First-principles data

When substitutional Sc on the Hf site next to substitutional W on the Hf site in m-HfO₂ (charge -1, spin 1, about C1 symmetry, nucleus: Hf with 7 O at 2.04 to 2.24 Å, 3.41 Å from the atom with the most spin) is calculated with HSE06, the atomic spin population (Voronoi partitioning) is 0.003 electrons and the d-projected spin magnetization within the atom's PAW sphere is 0.002 electrons. We ran HSE06 on substitutional Mg on the Si site next to Si on the C site in 4H-SiC (4H polytype, charge -1, spin 1/2, on the quasi-cubic site of C and the quasi-cubic site of Si, about C3v symmetry, nucleus: Si with 3 Si at 2.17 Å and 1 Mg at 2.40 Å, part of the defect and with the most spin) and found that its atomic spin population (Voronoi partitioning) is 0.448 electrons, its net s-electron spin within the atom's projector augmented-wave sphere is 0.036 electrons, its N_p↑ − N_p↓ in the atom's PAW sphere is 0.196 electrons and its d-projected spin magnetization within the atom's PAW sphere is -0.001 electrons.